Compound  Space group  System  Functional  Remark  Result
ordered Al0.75In0.25OCl  Fmm2, no. 42  -  HSE06+D3(BJ)  -  calculated band gap 5.96 eV
RuPSe  P2_1/c, no. 14  +2.25% isotropic strain within the (001) plane  DFT-LDA  -  calculated direct gap E_g,dir 0.755 eV
Al4Ru5Nb  P4/mmm, no. 123  -  GGA-PBEsol  without LO-TO splitting  highest optical phonon frequency at Γ 356 cm-1
TaNaOCl4  C2, no. 5  -1.6% isotropic strain within the (100) plane  rVV10  -  E_strain 5.322 meV per atom; average in-plane stress (tensile positive) -2.587 GPa
Cu6SnSb  Fm-3m  -  PET-OMat-S (machine-learned potential)  -  ΔE_f 0.07 eV per atom
MoTiCN  Pmm2, no. 25  -  r2SCAN+SOC  -  D(E) averaged from about 0.2 eV below to about 0.2 eV above E_F 0.628 states/eV per atom; Fermi-surface average of v_F 2.524 10⁵ m/s
InCuNi2  I4/mmm, no. 139  -  r2SCAN meta-GGA  -  calculated density 9.514 g/cm3; average nearest-neighbour interatomic distance 2.591 Å; a 3.870 Å; length of lattice vector c 6.893 Å; ⟨d⟩ from the Ni site to its 12 NNs 2.640 Å
IrTaHf2O8  Cmm2, no. 35  -  r2SCAN meta-GGA  -  harmonic mean of the directional hole effective masses 1.845 mₑ; G_H 91.56 GPa; VRH Young's modulus 244.7 GPa; Poisson's ratio (Voigt–Reuss–Hill average) 0.337; longitudinal sound speed in the polycrystalline material 6.113 km/s
Bi2IrLiO6  R3, no. 146  -  TM  -  D(E) averaged from about 0.4 eV below to about 0.4 eV above E_F 0.496 states/eV per atom
Ba3Hf2O7  I4/mmm  +0.75% biaxial strain in the (100) plane  r2SCAN meta-GGA  -  average volume per atom 16.0 A^3/atom
VSe2  R3m  at 3 GPa  r2SCAN meta-GGA  -  D(E) averaged from about 0.2 eV below to about 0.2 eV above E_F 0.210 states/eV per atom; Fermi-surface average of v_F 1.688 10⁵ m/s; spin polarization near the Fermi level -54.31 %; highest spin moment of any atom 1.027 Bohr magnetons
CdPb4STe4  R-3m, no. 166  +1.6% isotropic strain within the (0001) plane  PET-OMAD-S (machine-learned potential)  without LO-TO splitting  highest optical phonon frequency at Γ 175 cm-1
Mg2PbI6  C2/m  -  HSE06 hybrid DFT  doubtful: it includes the strain energy of another functional's geometry  ΔE_f -1.11 eV per atom
ordered PtAl0.25Ga0.75  Im-3m, no. 229  -  r2SCAN meta-GGA  -  average volume per atom 14.7 A^3/atom
beta-GaS  P63/mmc  +3.38% shear strain between [1-100] and [11-20]  r2SCAN+D3(BJ)  -  softest optical mode frequency at q = 0 (negative if unstable) 20.50 cm-1
La2MgSiO6  I4/m, no. 87  -  DD-r2SCANH+SOC  -  calculated band gap 5.82 eV